Relaxed structures from a DFT study of Re on C's site in SiC (P63mc); 4H polytype, quasi-cubic (k) C site, Re relaxed off the site

They can include metastable forms, forms that only their symmetry keeps from distorting, and reference structures, such as a clean host or a free molecule. Many lattices were held, and may come from another functional.

A supercell with the defect (35 C, 1 Re and 36 Si atoms, charge +1, net moment 2 μB), relaxed in r2SCAN:
72
Lattice="9.228 0 0 4.614 7.9917 0 0 0 10.0714" pbc="T T T"
Si 4.613 2.679 0.008
Re 4.614 7.111 1.537
C 3.15 0.022 1.887
C 6.074 0.022 1.887
C 1.531 2.607 1.865
C 7.696 2.607 1.867
C 4.613 2.682 1.893
C 6.165 5.309 1.892
C 9.226 5.308 1.881
C 12.287 5.309 1.893
Si 9.227 1.562 2.426
Si 3.088 1.782 2.521
Si 6.137 1.782 2.521
Si 7.714 4.385 2.512
Si 10.739 4.384 2.512
Si 9.227 7.088 2.518
Si 4.612 4.421 2.563
Si 6.465 7.054 2.732
Si 11.988 7.055 2.73
C 9.227 1.721 4.364
C 3.082 1.767 4.413
C 6.143 1.767 4.413
C 4.612 4.447 4.439
C 7.695 4.416 4.399
C 10.758 4.416 4.398
C 9.227 7.087 4.408
C 6.213 7.078 4.536
C 12.241 7.078 4.534
Si 7.702 2.64 4.997
Si 10.751 2.64 4.998
Si 4.612 2.661 5.046
Si 9.227 5.31 5.031
Si 4.613 7.971 5.024
Si 3.12 0.008 5.083
Si 6.106 0.008 5.083
Si 6.171 5.293 5.074
Si 12.281 5.293 5.073
C 3.105 0.009 6.937
C 6.12 0.008 6.938
C 9.227 0.013 6.919
C 4.613 2.67 6.93
C 7.689 2.684 6.88
C 10.764 2.684 6.88
C 6.155 5.327 6.948
C 9.227 5.331 6.917
C 12.298 5.327 6.947
Si 1.574 0.923 7.477
Si 7.651 0.923 7.477
Si 9.227 3.554 7.533
Si 4.612 6.22 7.536
Si 4.612 0.908 7.587
Si 3.073 3.553 7.551
Si 6.152 3.552 7.552
Si 7.697 6.223 7.555
Si 10.756 6.223 7.555
C 1.608 0.96 9.339
C 7.618 0.96 9.34
C 3.08 3.565 9.443
C 6.146 3.565 9.443
C 9.227 3.56 9.433
C 4.612 6.226 9.441
C 7.697 6.231 9.447
C 10.756 6.232 9.447
C 4.612 0.903 9.47
Si 9.227 0.186 9.672
Si 6.184 5.326 10.045
Si 12.268 5.327 10.046
Si 3.071 0.01 10.068
Si 6.153 0.011 10.068
Si 7.679 2.686 10.058
Si 10.774 2.686 10.057
Si 9.227 5.33 10.067

A supercell with the defect (127 C, 1 Re and 128 Si atoms, charge +1, net moment 2 μB), relaxed in r2SCAN:
256
Lattice="12.304 0 0 6.152 10.6556 0 0 0 20.1428" pbc="T T T"
Si 6.151 5.338 0.002
Si 9.23 5.335 0
Si 15.376 5.334 -0.002
Si 10.775 7.996 0
Si 13.832 7.996 0
Re 6.149 9.775 1.554
C 3.191 0.018 1.89
C 6.151 0.009 1.882
C 9.11 0.019 1.891
C 1.536 2.602 1.866
C 10.768 2.603 1.867
C 4.622 2.675 1.885
C 7.682 2.675 1.886
C 3.067 5.312 1.888
C 6.152 5.334 1.893
C 9.238 5.312 1.888
C 12.304 5.298 1.881
C 7.705 7.983 1.898
C 10.776 7.982 1.893
C 13.831 7.982 1.893
C 16.908 7.981 1.894
Si 12.307 1.565 2.435
Si 3.1 1.782 2.524
Si 6.152 1.782 2.523
Si 9.206 1.783 2.524
Si 4.614 4.44 2.524
Si 7.692 4.44 2.524
Si 10.779 4.39 2.512
Si 13.829 4.39 2.513
Si 9.253 7.08 2.531
Si 12.305 7.072 2.523
Si 15.356 7.08 2.532
Si 10.827 9.758 2.531
Si 13.781 9.759 2.531
Si 6.154 7.08 2.568
Si 8.021 9.733 2.732
Si 16.583 9.733 2.734
C 12.306 1.714 4.377
C 3.087 1.76 4.42
C 6.154 1.769 4.417
C 9.22 1.76 4.42
C 4.618 4.434 4.416
C 7.69 4.434 4.416
C 10.773 4.406 4.405
C 13.839 4.406 4.406
C 6.154 7.106 4.443
C 9.239 7.08 4.42
C 12.306 7.08 4.415
C 15.373 7.08 4.42
C 10.781 9.754 4.426
C 13.831 9.754 4.426
C 7.757 9.739 4.54
C 16.854 9.739 4.541
Si 1.528 2.626 5.023
Si 10.778 2.627 5.023
Si 4.618 2.658 5.046
Si 7.687 2.658 5.046
Si 3.068 5.3 5.041
Si 9.238 5.3 5.041
Si 12.305 5.299 5.035
Si 10.775 7.973 5.049
Si 13.835 7.973 5.049
Si 3.124 0.004 5.108
Si 9.181 0.005 5.108
Si 6.153 5.315 5.053
Si 4.594 7.953 5.09
Si 7.712 7.953 5.09
Si 6.153 10.627 5.05
Si 12.305 10.652 5.056
C 1.534 2.643 6.916
C 10.77 2.643 6.916
C 4.616 2.656 6.93
C 7.688 2.656 6.931
C 3.073 5.312 6.925
C 6.152 5.317 6.934
C 9.232 5.312 6.925
C 12.304 5.312 6.921
C 10.768 7.98 6.931
C 13.84 7.98 6.931
C 6.152 10.634 6.936
C 12.304 10.65 6.939
C 4.609 7.968 6.957
C 7.695 7.969 6.957
C 9.245 10.652 6.968
C 15.362 10.653 6.968
Si 1.536 0.876 7.567
Si 4.622 0.887 7.582
Si 7.68 0.887 7.582
Si 10.767 0.876 7.567
Si 3.07 3.536 7.555
Si 6.151 3.544 7.564
Si 9.232 3.536 7.555
Si 12.303 3.535 7.551
Si 4.61 6.194 7.572
Si 7.693 6.194 7.572
Si 10.768 6.201 7.557
Si 13.839 6.201 7.557
Si 6.151 8.861 7.574
Si 9.234 8.866 7.575
Si 12.303 8.871 7.565
Si 15.373 8.866 7.576
C 3.072 3.543 9.447
C 9.228 3.543 9.447
C 12.302 3.544 9.444
C 10.764 6.208 9.448
C 13.84 6.208 9.448
C 1.535 0.881 9.455
C 4.616 0.886 9.464
C 7.684 0.886 9.464
C 10.765 0.881 9.455
C 6.15 3.547 9.453
C 4.611 6.204 9.458
C 7.689 6.204 9.458
C 6.15 8.87 9.46
C 9.228 8.872 9.46
C 12.302 8.875 9.454
C 15.376 8.872 9.46
Si 1.536 2.659 10.071
Si 4.613 2.663 10.077
Si 7.689 2.663 10.077
Si 10.766 2.659 10.071
Si 3.073 5.32 10.074
Si 6.151 5.321 10.08
Si 9.229 5.321 10.073
Si 12.303 5.322 10.068
Si 4.612 7.984 10.078
Si 7.69 7.984 10.078
Si 10.767 7.985 10.076
Si 13.839 7.985 10.076
Si 6.151 10.65 10.076
Si 9.228 10.652 10.077
Si 12.303 10.652 10.082
Si 15.378 10.652 10.077
C 3.077 0.002 11.96
C 6.152 0.002 11.962
C 9.227 0.002 11.96
C 12.304 0.002 11.959
C 4.614 2.669 11.961
C 7.689 2.669 11.961
C 10.765 2.668 11.955
C 13.842 2.668 11.955
C 3.076 5.33 11.958
C 6.152 5.33 11.964
C 9.227 5.33 11.958
C 12.304 5.331 11.953
C 4.614 7.992 11.962
C 7.69 7.992 11.962
C 10.766 7.991 11.96
C 13.841 7.991 11.96
Si 3.078 1.782 12.583
Si 6.153 1.78 12.588
Si 9.227 1.782 12.583
Si 12.305 1.782 12.579
Si 4.614 4.445 12.59
Si 7.691 4.445 12.59
Si 10.767 4.448 12.581
Si 13.842 4.448 12.581
Si 6.153 7.107 12.591
Si 9.229 7.107 12.588
Si 12.305 7.106 12.587
Si 15.38 7.107 12.588
Si 7.691 9.771 12.584
Si 10.769 9.769 12.585
Si 13.841 9.769 12.585
Si 16.918 9.771 12.584
C 3.08 1.788 14.474
C 6.154 1.786 14.481
C 9.228 1.788 14.474
C 12.306 1.793 14.47
C 4.616 4.452 14.483
C 7.692 4.452 14.483
C 10.768 4.46 14.47
C 13.844 4.46 14.47
C 6.154 7.115 14.485
C 9.229 7.117 14.482
C 12.306 7.115 14.48
C 15.383 7.117 14.482
C 7.693 9.779 14.477
C 10.773 9.774 14.474
C 13.84 9.774 14.474
C 16.919 9.779 14.477
Si 3.086 0.008 15.081
Si 6.153 0.009 15.098
Si 9.22 0.008 15.081
Si 12.305 0.017 15.081
Si 4.616 2.675 15.1
Si 7.69 2.675 15.1
Si 10.765 2.687 15.077
Si 13.845 2.687 15.077
Si 6.153 5.338 15.103
Si 9.229 5.341 15.099
Si 12.305 5.341 15.097
Si 15.382 5.341 15.099
Si 7.691 8.004 15.098
Si 10.769 8.001 15.1
Si 13.842 8.001 15.1
Si 16.919 8.004 15.098
C 3.094 0.008 16.963
C 6.152 0.011 16.989
C 9.211 0.009 16.963
C 12.304 0.032 16.979
C 4.616 2.678 16.99
C 7.689 2.678 16.99
C 10.761 2.702 16.956
C 13.847 2.702 16.956
C 6.152 5.343 16.994
C 9.226 5.347 16.989
C 12.304 5.344 16.988
C 15.382 5.347 16.989
C 7.691 8.011 16.995
C 10.768 8.004 16.991
C 13.841 8.004 16.991
C 16.918 8.011 16.995
Si 1.579 0.932 17.536
Si 10.723 0.933 17.537
Si 4.619 0.902 17.615
Si 7.683 0.902 17.615
Si 3.081 3.572 17.612
Si 6.151 3.565 17.621
Si 9.222 3.573 17.612
Si 12.303 3.568 17.603
Si 4.614 6.228 17.618
Si 7.688 6.228 17.618
Si 10.766 6.228 17.62
Si 13.841 6.228 17.62
Si 6.152 8.899 17.593
Si 9.234 8.896 17.611
Si 12.303 8.891 17.62
Si 15.373 8.896 17.611
C 1.608 0.955 19.406
C 10.691 0.957 19.407
C 4.615 0.898 19.513
C 7.685 0.898 19.513
C 3.083 3.571 19.508
C 6.15 3.565 19.518
C 9.217 3.572 19.509
C 12.302 3.555 19.503
C 4.612 6.222 19.517
C 7.689 6.223 19.518
C 10.765 6.223 19.517
C 13.84 6.223 19.517
C 6.15 8.886 19.51
C 9.237 8.894 19.512
C 12.302 8.888 19.518
C 15.368 8.894 19.513
Si 12.302 0.183 19.752
Si 3.082 0.009 20.134
Si 6.151 0.01 20.136
Si 9.22 0.01 20.134
Si 1.552 2.688 20.124
Si 4.615 2.675 20.138
Si 7.687 2.676 20.138
Si 10.75 2.689 20.126
Si 12.303 5.329 20.136
Si 7.727 7.989 20.116
Si 16.88 7.988 20.115

A supercell with the defect (35 C, 1 Re and 36 Si atoms, charge +1, net moment 2 μB), relaxed in HSE06 with r2SCAN's correction to the forces for the k-mesh:
72
Lattice="9.2062 0 0 4.6031 7.9728 0 0 0 10.0483" pbc="T T T"
Si 3.06 0.008 0
Si 6.139 0.008 0
Si 4.6 2.67 0.012
Re 4.604 7.07 1.534
C 3.143 0.022 1.886
C 6.063 0.022 1.886
C 1.526 2.598 1.865
C 7.681 2.598 1.866
C 4.603 2.676 1.892
C 6.151 5.301 1.891
C 9.206 5.296 1.879
C 12.26 5.3 1.892
Si 9.209 1.551 2.42
Si 3.085 1.78 2.519
Si 6.127 1.78 2.519
Si 7.698 4.377 2.509
Si 10.718 4.376 2.509
Si 9.209 7.074 2.514
Si 4.605 4.413 2.562
Si 6.454 7.039 2.732
Si 11.963 7.04 2.73
C 9.213 1.72 4.352
C 3.083 1.768 4.405
C 6.135 1.768 4.405
C 4.609 4.442 4.433
C 7.684 4.412 4.39
C 10.74 4.411 4.39
C 9.213 7.076 4.399
C 6.206 7.067 4.531
C 12.219 7.067 4.53
Si 1.523 2.636 4.987
Si 7.689 2.636 4.987
Si 4.606 2.657 5.038
Si 9.209 5.3 5.021
Si 4.606 7.954 5.017
Si 3.118 0.012 5.076
Si 6.094 0.012 5.076
Si 3.05 5.283 5.067
Si 6.161 5.283 5.068
C 3.101 0.009 6.926
C 6.107 0.009 6.926
C 9.207 0.014 6.908
C 4.604 2.663 6.918
C 7.673 2.678 6.866
C 10.741 2.678 6.866
C 6.142 5.315 6.937
C 9.207 5.319 6.904
C 12.271 5.315 6.936
Si 1.569 0.919 7.462
Si 7.633 0.919 7.462
Si 3.065 3.542 7.538
Si 6.137 3.541 7.538
Si 9.204 3.543 7.518
Si 4.601 6.205 7.525
Si 7.679 6.206 7.541
Si 10.73 6.206 7.541
Si 4.601 0.904 7.575
C 1.599 0.952 9.321
C 7.596 0.952 9.322
C 9.2 3.546 9.413
C 3.068 3.551 9.425
C 6.126 3.55 9.425
C 4.596 6.208 9.426
C 7.674 6.211 9.428
C 10.725 6.212 9.428
C 4.597 0.895 9.454
Si 9.203 0.181 9.657
Si 7.66 2.677 10.038
Si 10.746 2.677 10.037
Si 6.168 5.311 10.024
Si 9.203 5.315 10.046
Si 12.237 5.312 10.024

A supercell with the defect (35 C, 1 Re and 36 Si atoms, charge +1, net moment 2 μB), relaxed in PBEsol with r2SCAN's correction to the forces for the k-mesh:
72
Lattice="9.2371 0 0 4.6185 7.9995 0 0 0 10.0796" pbc="T T T"
Si 3.068 0.009 0.001
Si 6.161 0.01 0.001
Si 4.615 2.679 0.012
Re 4.62 7.065 1.535
C 3.157 0.026 1.891
C 6.081 0.027 1.89
C 1.528 2.602 1.871
C 7.71 2.604 1.873
C 4.619 2.688 1.898
C 6.17 5.322 1.896
C 9.237 5.314 1.884
C 12.301 5.318 1.896
Si 9.24 1.535 2.42
Si 3.095 1.788 2.527
Si 6.148 1.789 2.527
Si 7.725 4.392 2.517
Si 10.752 4.389 2.516
Si 9.241 7.095 2.523
Si 4.62 4.43 2.573
Si 6.482 7.064 2.744
Si 11.999 7.064 2.741
C 9.244 1.723 4.361
C 3.094 1.775 4.419
C 6.156 1.775 4.419
C 7.71 4.427 4.403
C 10.776 4.426 4.402
C 4.625 4.458 4.449
C 9.244 7.1 4.412
C 12.261 7.092 4.549
C 6.226 7.092 4.55
Si 1.527 2.644 5
Si 7.717 2.644 5
Si 9.24 5.319 5.037
Si 4.622 7.98 5.033
Si 3.13 0.014 5.092
Si 6.114 0.014 5.092
Si 4.621 2.667 5.054
Si 3.06 5.3 5.083
Si 6.183 5.3 5.085
C 3.112 0.009 6.949
C 6.127 0.009 6.949
C 9.238 0.014 6.93
C 4.619 2.673 6.94
C 7.699 2.688 6.885
C 10.776 2.688 6.885
C 9.238 5.337 6.925
C 6.163 5.334 6.961
C 12.313 5.334 6.96
Si 1.574 0.922 7.484
Si 7.66 0.923 7.484
Si 9.235 3.556 7.541
Si 4.616 6.228 7.55
Si 4.617 0.909 7.601
Si 3.075 3.553 7.561
Si 6.158 3.553 7.562
Si 7.705 6.228 7.564
Si 10.765 6.228 7.565
C 1.606 0.957 9.35
C 7.619 0.958 9.351
C 9.231 3.559 9.442
C 4.612 0.898 9.486
C 3.077 3.562 9.454
C 6.146 3.562 9.455
C 4.61 6.228 9.458
C 7.7 6.234 9.457
C 10.76 6.235 9.457
Si 9.233 0.183 9.691
Si 7.686 2.687 10.071
Si 10.781 2.687 10.07
Si 6.19 5.331 10.054
Si 9.233 5.334 10.077
Si 12.275 5.33 10.054
